Simulation summary

Q: What does r²SCAN ΔSCF give for a Zn atom (with a share of the trapped electrons; neighbours O at 1.93, 1.94 and 2.03 Å; nearest metal In at 2.64 Å; 1.99 Å from the defect) at an O vacancy holding one H (charge -1; as H on metal; the missing O was bonded to 1 In, 1 Ga and 1 Zn; nearest metals In at 2.0 Å, Zn at 2.0 Å, Ga at 2.0 Å, Ga at 3.0 Å and Zn at 3.7 Å) in amorphous InGaZnO4 of low density (4.75 g/cm³) (remark: not checked against measurements; a learned potential made the glass; it may ionize in a larger cell; metals trap two of the electrons, and in HSE06 such forms are almost never as stable as charge +1; without the cell's charged background, about 0.2 eV higher per unit of positive charge)?
A: The core-level Zn 2p binding-energy shift (relative to its element's mean in the defect-free film) is -0.87 eV.